{"formula": "silicon (100)-(2×1) surface in which every dimer carries one NH2 group and one hydrogen atom (NH2 always on the same side of the row)", "case": "reaction Si-H* + SiMe3(NMe2) → Si-NMe2* + SiHMe3 (SiMe3(NMe2) = (dimethylamino)trimethylsilane), surface cell area 1.18 nm²", "xc": "r2SCAN+rVV10", "remark": "this method missed its lab check on barriers; a higher saddle may lie on the way; an unconfirmed saddle", "activation barrier from the adsorbed state [eV]": 1.49, "transition-state energy referenced to the reactants at infinite separation [eV]": 0.94}
{"formula": "Si0.5Ge0.5(100)-(2×1), with one F on each dimer atom", "case": "etch step (*Ge)(*GeF)(*Si)SiF + HF(g) → (*Ge)(*Si)SiF2 + *GeHF (HF breaking the Si-Ge dimer bond), at a site where one Si atom starts bonded to F at 1.59, Si at 2.36, Ge at 2.39, Ge at 2.47 Å, 1.22 nm² cell", "xc": "r2SCAN+rVV10", "remark": "this method missed its lab check on barriers; one random arrangement of the alloy", "activation energy from the adsorbed state [eV]": 1.33, "energy of the TS referenced to the separated reactants [eV]": 0.83, "E_a,rev [eV]": 2.61}
{"formula": "amorphous SiO2 with 4.1 OH per nm², carrying the product of O-H* + RuCpEt(CO)2 → O-Ru(C5H5)(CO)2* + C2H6", "case": "reaction Ru(C5H5)(CO)2* + H2 → RuH(C5H5)(CO)2* + H* (with that H on an atom that held the fragment, and then RuC7H6O2 leaves to the gas), surface cell area 1.45 nm²", "xc": "ωB97M-V//r2SCAN+rVV10", "remark": "not checked against measurements; one patch of a glass that a learned potential made; the precursor's own reaction is doubtful; the slab has a lower form", "activation barrier from the adsorbed state [eV]": 1.19, "transition-state energy referenced to the reactants at infinite separation [eV]": 1.09, "ΔE_rxn (separated reactants → adsorbed products) [eV]": -0.61, "overall energy change of reaction from isolated reactants to isolated products [eV]": 0.35, "ΔE_des (gaseous product) [eV]": 0.96}
{"formula": "hydroxylated α-Al2O3(0001) surface (15.3 bridging OH nm⁻²)", "case": "reaction O-H* + WF6 → O-WF5* + HF (first ligand exchange), 1.37 nm² supercell", "xc": "ωB97M-V//r2SCAN+rVV10", "remark": "r2SCAN+rVV10 missed its lab check on barriers", "forward barrier from an intermediate state [eV]": 0.47, "apparent barrier referenced to separated reactants [eV]": -0.57, "E_b,rev from an intermediate state [eV]": 0.78, "overall barrier height, largest energy difference between any state and a later, higher one, counting desorption [eV]": 0.79}
{"formula": "clean (110) facet of W", "case": "reaction C2H5S* → C2H5* + S* at a full inhibitor layer of diethyl sulfide (bound by Et2S → C2H5S* + C2H5*; 2.7 per nm²), surface cell area 1.48 nm²", "xc": "optB88-vdW//r2SCAN+rVV10", "remark": "r2SCAN+rVV10 missed its lab check on layers' densities and losses", "activation energy [eV]": 0.28}
{"formula": "β-Si3N4(0001) with 6.0 NH2 and 6.0 NH per nm²", "case": "etch step (*N)2(*NH)Si(NH2) + SF4(g) → (*N)2(*NH)SiF + SF3(NH2)(g) (SF4 replacing NH2), 1.50 nm² cell", "xc": "ωB97M-V//r2SCAN+rVV10", "remark": "r2SCAN+rVV10 missed its lab check on barriers", "activation energy from the adsorbed state [eV]": 1.43, "energy of the TS referenced to the separated reactants [eV]": 0.97, "reverse barrier from the adsorbed products [eV]": 3.12}
{"formula": "AlN(10-10), with one NH2 on each top Al and one H on each top N", "case": "reaction N-AlMeCl* + NH2 → N-AlCl(CH2)* + NH3 (hydrogen abstraction by a radical; following N-H* + AlMe2Cl → N-AlMeCl* + CH4; the grafted Al is bonded to one N and one NH2 of the surface), 0.93 nm² cell", "xc": "rev-vdW-DF2//r2SCAN+rVV10", "remark": "not checked against measurements", "activation energy from the adsorbed state [eV]": 0.04, "E(TS) − E(separated reactants) [eV]": -0.21, "reverse barrier from the adsorbed products [eV]": 0.56, "largest energy rise from any state to any later state along the reaction coordinate, including product desorption [eV]": 0.25}
{"formula": "fluorinated monoclinic HfO2(-111), with 18.3 F per nm²", "case": "ligand transfer F* + Zn(C2H5)2 → C2H5* + ZnF(C2H5), which hands C2H5 to a top Hf atom (originally bonded to 5 F and 3 O), 1.31 nm² cell", "xc": "HSE06-D3(BJ)//r2SCAN+rVV10", "remark": "r2SCAN+rVV10 missed its lab check on barriers; a higher saddle may lie on the way; the starting site has a lower form; the surface is metastable, as it has a lower form", "activation energy from the adsorbed state [eV]": 0.11, "energy of the TS referenced to the separated reactants [eV]": -0.55, "reverse barrier from the adsorbed products [eV]": 0.17, "maximum energy climb along the path through desorption, from any state to a later one [eV]": 1.67}